- clean Ge(100) (p(2×2), buckled dimers), recoil ejection of Ge from the surface, θ = 50° from the outward normal, φ random over open azimuths, highest atom Ge with 3 Ge-Ge surface bonds, E$_{R}$ = 11.08 eV, 1.28 nm² cell, T = 0 K, one trajectory: r2SCAN molecular dynamics local magnetic moment in the atomic spheres of the Ge at 158.71 fs 0.67 Bohr magnetons, local magnetic moment in the atomic spheres of the Ge at 201.64 fs 0.72 Bohr magnetons